Ba4Nb2O9 (P321), temperature: 600 by Boltzmann equation in r2SCAN → mean relative phonon linewidth at 600 K (BTE, r2SCAN) 10.73 %